Simulation summary

r2SCAN+rVV10 run on ordered OsAs0.5P1.5 [#6] finished: bulk modulus B = 216 GPa